Simulation summary

According to r²SCAN+rVV10, the reaction SiH3CH3(g) → SiH3* + CH3* (dissociative adsorption) at two bonded surface atoms (bare Ge and bare Ge) on otherwise hydrogen-terminated Ge(110) surface (1.36 nm² supercell) has a Si-Ge distance at the transition state (a bond that the reaction forms) of 3.00 Å, a C-Ge distance at the transition state (a bond that the reaction forms) of 2.19 Å, a Si-C distance at the transition state (a bond that the reaction breaks) of 2.29 Å and a lower bound on the transition state's imaginary frequency of 284 cm-1.
According to r2SCAN, O diffusion along the coincidence interface of Cu(111) with Ta-terminated WC-type TaN(0001) (coincidence-site match of 4:3 surface cells, θ = 30°, TaN strain -0.6%, -0.6%) (remark: this method missed its lab check; an idealized interface) has an activation energy including any defect formation (along [-101]) of 1.67 eV, an activation energy including any defect formation (along [1-21]) of 1.67 eV, an activation energy in the easiest direction minus the bulk's of 1.08 eV and an activation energy in the easiest direction minus the bulk's, plus the segregation energy of -1.72 eV.
According to PBEsol, Ru on Ni's site in NiSi2 (space group Fm-3m) (remark: not checked against measurements) has a change in formation energy at a hydrostatic volume change of -1.5% of 49 meV, a change in formation energy at a hydrostatic volume change of +1.5% of -44 meV, a change in formation energy at -2% biaxial strain in the (001) plane of 56 meV, a change in formation energy at +2% biaxial strain in the (001) plane of -18 meV, a change in formation energy at -1% strain under uniaxial stress along [100] of 8 meV and a change in formation energy at +1% strain under uniaxial stress along [100] of -3 meV.
According to LAK on r²SCAN geometries, an In atom (bonded to 5 O; 3.89 Å from the defect) at an O vacancy holding one H (charge -1; as H on metal; the missing O was bonded to 1 In and 3 Zn; nearest metals Zn at 1.7 Å, In at 2.0 Å, Zn at 2.3 Å, Zn at 3.1 Å and Zn at 3.2 Å) in reduced-density amorphous InGaZnO₄ (ρ = 4.75 g cm⁻³) (remark: such values missed their lab check, which had only other elements; a learned potential made the glass; it may ionize in a larger cell; metals trap two of the electrons, and in HSE06 such forms are almost never as stable as charge +1) has a quadrupole coupling C_Q of ¹¹⁵In of -105 MHz.
According to PBEsol, an Zr(0001) substrate with a pseudomorphic Pd coating (remark: the same calculation in r2SCAN+rVV10 missed its lab check on wetting) has an energy per atom to add monolayer 1 from the unstrained bulk metal (negative if it wets) of -0.97 eV, an energy per atom to add monolayer 2 from the unstrained bulk metal of 0.73 eV, an energy per atom to add monolayer 3 from the unstrained bulk metal of 0.39 eV, a change in surface energy from the first monolayer, against the bulk metal of -1.76 J/m², a binding energy per atom of the first monolayer against free atoms (positive if bound) of 5.41 eV and an energy per atom to bury the first monolayer under the substrate's top layer of 0.36 eV.
According to RPBE, Sb on the Si site at the (011) twin boundary in C54 TiSi₂ (one solute atom per 1.13 nm², Miller indices for the setting with short a, intermediate b and long c) (remark: not checked against measurements) has a segregation energy from a substitutional site in bulk TiSi2 (negative if bound) (most stable site) of -0.13 eV.
According to RPBE//rev-vdW-DF2, the reaction Ir(C2H4)2(Cp)* → Ir(cyclo[CCHCHCHCH])(C2H4)2* + H* on Ir(211) (remark: it probably has a faster way to split; no saddle was found on the path) has an energy of the proposed path's top above the adsorbed reactant of 0.47 eV and an energy of the proposed path's top relative to the gas-phase reactant of -0.44 eV.
According to HSE06//r²SCAN+rVV10, the reaction O(surface) + 1/2 S2(g) → S(surface) + 1/2 O2(g) on initially clean monoclinic ZrO₂(-111) with 6.8 O atoms per nm² replaced by S (1.33 nm² supercell) (remark: not checked against measurements) has a mean reaction energy (from zero up to this coverage) of 1.89 eV.
According to r²SCAN+rVV10, 1L-MoS₂ after adsorption of 11.5 Cl/nm² (1.40 nm² supercell) (remark: a rebuilt layer, which a real surface needn't reach) has a mean Bader charge before the modification (surface Mo bonded to 1 Cl of the added atoms) of 1.33 e, a mean Bader charge after the modification (surface Mo bonded to 1 Cl of the added atoms) of 1.39 e, a mean length of the intact back bonds to S before the modification (surface Mo bonded to 1 Cl of the added atoms) of 2.403 Å and a mean length of the intact back bonds to S after the modification (surface Mo bonded to 1 Cl of the added atoms) of 2.389 Å.
At the r²SCAN on HSE06 geometries level, a pair made of a substitutional Au impurity and O in an interstitial position in diamond cubic Si (charge 0, spin 1/2, about Cs symmetry, nucleus: Si with 4 Si at 2.35 to 2.36 Å, 2.36 Å from the atom with the most spin, mean of 2 alike) (remark: the isotropic part lacks core polarization) shows an isotropic ²⁹Si hyperfine coupling a of -17.8 MHz and an axial ²⁹Si hyperfine coupling b (A∥ = a + 2b) of -3.90 MHz.
According to PBEsol ΔSCF on r²SCAN+rVV10 geometries, an F atom (bonded to 2 Al of the surface) of reacted hexafluorobutadiene (split into 2 × F (on Al) and C4F4 (on Al and Ni)) on pristine NiAl(110) (surface coverage 1.08 nm⁻²) (remark: not checked against measurements; other products may be lower) has a core-level F 1s binding-energy shift (relative to F bonded to C in gaseous C4F6, 1.35 Å from its heavy neighbour, after adding the adsorbate-free surface's work function) of -3.93 eV.
At the LAK with a full core hole on r²SCAN geometries level, an O atom (neighbours Zn at 1.97 Å (which has 3 O), Zn at 2.00 Å (4 O), Zn at 2.09 Å (4 O), In at 2.10 Å (5 O); 2.43 Å from the defect) at an O vacancy (charge 0; the missing O was bonded to 2 In and 2 Zn; nearest metals Zn at 1.7 Å, In at 2.0 Å, Zn at 2.3 Å, In at 2.5 Å and In at 3.2 Å) in amorphous In-Ga-Zn oxide (In:Ga:Zn = 3:1:2) (1 eV broadening, energy scale calibrated to ZnO's measured peak) (remark: not checked against measurements; a learned potential made the glass; it may ionize in a larger cell) shows a peak cross-section of the O K-edge absorption (1st of 3 peaks) of 0.90 Mb, a peak cross-section of the O K-edge absorption (2nd of 3 peaks) of 0.54 Mb and a peak cross-section of the O K-edge absorption (3rd of 3 peaks) of 0.48 Mb.
At the r²SCAN on HSE06 geometries level, C on N's site in wurtzite AlN (space group P63mc) (charge 0, spin 1/2, about Cs symmetry, nucleus: N with 4 Al at 1.89 to 1.92 Å, 3.01 Å from the atom with the most spin, mean of 2 alike) (remark: in a test radical the isotropic part was over 25% off the all-electron value) shows an isotropic ¹⁴N hyperfine coupling a of 6.64 MHz and an axial ¹⁴N hyperfine coupling b (A∥ = a + 2b) of 2.92 MHz.
At the transition-state theory on r²SCAN+rVV10 level, the reaction SiMe2Cl2 → C2H5Cl2Si* + H* (by C-H scission; SiMe2Cl2 = dichlorodimethylsilane) on clean Ru(0001) (surface cell area 1.01 nm², p = 10 Pa) (remark: this method missed its lab check on sticking probabilities) shows a Arrhenius activation energy of the reaction from the adsorbed state (250 °C) of 0.31 eV, a log10 of the prefactor of the reaction from the adsorbed state in s⁻¹ (250 °C) of 12.0, a log10 of the rate constant of the reaction from the adsorbed state in s⁻¹ (250 °C) of 9.0, a log10 of the reverse rate constant in s⁻¹ (250 °C) of 3.4 and a log10 of the reaction probability per collision (250 °C) of -0.1.
At the ωB97M-V//r²SCAN+rVV10 level, the reaction CHO2* + H2O → HCOOH + OH* at a full inhibitor layer of HCOOH (bound by HCOOH + NH2* → CHO2* + NH3; 4.3 per nm²) on non-crystalline Si₃N₄ with 4.3 surface NH₂ and 4.3 surface NH per square nanometer (surface cell area 1.16 nm²) (remark: r2SCAN+rVV10 missed its lab check on layers' densities and losses; its edge-sharing tetrahedra may be unusually reactive; one patch of a glass that a learned potential made; the slab has a lower form) shows an activation barrier (from the adsorbed state) of 0.89 eV, a transition-state energy (relative to the separated reactants) of 0.35 eV, a reaction energy (from the separated reactants to the adsorbed products) of -0.23 eV, a reaction energy (from the separated reactants to the separated products) of -0.07 eV and a desorption energy of the gaseous product of 0.16 eV.
According to transition-state theory on rev-vdW-DF2//r²SCAN+rVV10, the reaction O-[C4H12NSi]* + HfCp2Me2 → O-Hf(C5H5)2Me* + [C4H12NSi]Me (HfCp2Me2 = bis(cyclopentadienyl)dimethylhafnium) at a full inhibitor layer of bis(dimethylamino)dimethylsilane (bound by SiMe2(NMe2)2 + H* → SiC4H12N* + C2H7N; 1.7 per nm²), less one molecule per cell, on OH-terminated amorphous HfO₂ (6.7 OH nm⁻²) (surface cell area 1.19 nm², p = 10 Pa) (remark: not checked against measurements; an unconfirmed saddle; one patch of a glass that a learned potential made; other bonds change too; with estimated vibrations) has a log10 of the rate constant of the reaction from the adsorbed state in s⁻¹ (250 °C) of -15.1.
According to transition-state theory with Eckart tunneling on r²SCAN-D4//ωB97X-D3(BJ), the gas-phase reaction Hf(CH3O)(MeCp)2(CH3) + cyclo[OSiH2OSiH2] → Hf(OSiH2OSiH2CH3)(CH3O)(MeCp)2 (second reactant: a molecular model of a siloxane ring of two Si; surface modeled: silica) (remark: not checked against measurements) has a log10 of the rate constant in cm³ molecule⁻¹ s⁻¹ (100 °C, high-pressure limit) of -20.4, a log10 of the rate constant in cm³ molecule⁻¹ s⁻¹ (200 °C, high-pressure limit) of -19.5, a log10 of the rate constant in cm³ molecule⁻¹ s⁻¹ (300 °C, high-pressure limit) of -18.8 and a log10 of the rate constant in cm³ molecule⁻¹ s⁻¹ (400 °C, high-pressure limit) of -18.3.
At the CCSD(T)//PBE0-D3(BJ) level, the gas-phase reaction Ru(allyl)2(CO)2 → Ru(allyl)(CO)2 + allyl (remark: not checked against measurements; the program warned about an electronic state) shows a bond dissociation enthalpy at 298 K of 265.0 kJ/mol.
At the LAK on r²SCAN geometries level, a Zn atom (neighbours O at 1.94, 2.02, 2.05 and 2.13 Å; nearest metal Ga at 2.95 Å; 1.86 Å from the defect) at an O vacancy (charge +1; the missing O was bonded to 2 Ga and 1 Zn; nearest metals Ga at 1.6 Å, Zn at 1.9 Å, Ga at 2.5 Å, Ga at 3.0 Å and In at 3.5 Å) in a-In–Ga–Zn–O with cation ratio In:Ga:Zn = 1:3:2 (remark: a learned potential made the glass; it may ionize in a larger cell; this form is never the stable one in HSE06) shows a net s spin on the atom (in its PAW sphere) of 0.009 electrons, a net p spin on the atom (in its PAW sphere) of 0.007 electrons and a net d spin on the atom (in its PAW sphere) of 0.007 electrons.
According to r²SCAN+rVV10, wurtzite GaN alloyed with La at 33.3% of the cation sites ((0001) film, 0% epitaxial strain, one Ga₃₂La₁₆N₄₈ SQS supercell) has a mean Bader charge of Ga of 1.59 e, a mean Bader charge of La of 1.82 e and a mean Bader charge of N of -1.67 e.
According to r²SCAN + harmonic transition-state theory, near-interfacial V_O in an amorphous HfO₂/SiO₂ bilayer, both layers amorphous (2.7 Å into the amorphous HfO2 from interface 1, total charge +1, reaction: H in the O vacancy → the vacancy + H on a nearby anion) (remark: one path at one site in one model; only H's modes are counted; no tunnelling; not checked against measurements) has a kinetic isotope effect on the forward rate, hydrogen over deuterium (at 125 °C) of 0.6, a kinetic isotope effect on the forward rate, hydrogen over deuterium (at 400 °C) of 0.9, a kinetic isotope effect on the reverse rate, hydrogen over deuterium (at 125 °C) of 1.5 and a kinetic isotope effect on the reverse rate, hydrogen over deuterium (at 400 °C) of 1.4.
According to rev-vdW-DF2//r²SCAN+rVV10, the reaction Si (adatom) + Al (top layer) → Si (top layer) + Al (adatom) (incorporation of an adatom) on clean AlN (11-20) facet (1.07 nm² supercell) (remark: not checked against measurements; includes a rearrangement of the surface) has an incorporation energy (negative if favourable) of -0.43 eV.
According to r²SCAN ΔSCF, a pair made of a Sn substitutional on Zn and a Sn substitutional on Zn in B4 OZn (charge +2, atom: Sn with 4 O at 2.02 to 2.15 Å, part of the defect) (remark: such values missed their lab check, which had only other elements; less sure, as charge may have moved towards the hole) has a core-level Sn 3d binding-energy shift (relative to Sn on Zn's site at charge +2) of -0.93 eV and a final-state (screening) part of the Sn 3d shift (relative to Sn on Zn's site at charge +2) of -0.48 eV.
According to r²SCAN-D4//ωB97X-D3(BJ), the gas-phase dissociative ionization e⁻ + InMe2(CF3) → InMe2⁺ + CF3 + 2 e⁻ (remark: not checked against measurements) has a thermochemical threshold energy at 0 K of 8.43 eV.